At the DFT-r2SCAN level, Os_i diffusion in AlTiN2 [I41/amd] (atomically ordered alloy) shows a Bader charge on Os in the most stable configuration of -0.79 e, a magnetic moment of the osmium atom in the minimum-energy configuration of 0.01 Bohr magnetons, a defect relaxation volume in the ground state of 28.4 Å^3, a shortest Os–N interatomic distance in the most stable configuration of 1.93 angstrom, a shortest Os–Al interatomic distance in the most stable configuration of 2.16 angstrom and a shortest Os–Ti interatomic distance in the most stable configuration of 2.34 angstrom.